DFT results

Q: What does r²SCAN give for La2YO3 (P-3m1, #164)?
A: The elastic constant (C11) is 231 GPa, the elastic constant (C12) is 66.5 GPa, the elastic constant (C13) is 109 GPa, the elastic constant (C33) is 180 GPa, the elastic constant (C44) is 91.4 GPa and the elastic constant (C14) is 16.0 GPa.

Q: What does r2SCAN+rVV10 give for PbEu2SnTe4 (P4/mmm, #123)?
A: The distance to the next valence band of its spin is 0.00 eV.

Task: estimate the r²SCAN result for K3GdSi2O7 (P63/mcm, #193).
Answer: electron effective mass 0.64 m_e

Q: What does HSE give for Y2CuPdO6 (P21/c, #14)?
A: The calculated least direct gap is 2.23 eV.